{"formula": "Y3VB7", "sg": "Cmcm", "xc": "r2SCAN", "modulus of hydrostatic compression [GPa]": 166}
{"formula": "AgFO2Te", "sg": "P21/m", "xc": "r²SCAN+rVV10", "modulus of hydrostatic compression [GPa]": 38.9}
{"formula": "As3Ga5S3", "sg": "Pmm2", "xc": "r2SCAN", "modulus of hydrostatic compression [GPa]": 51.0}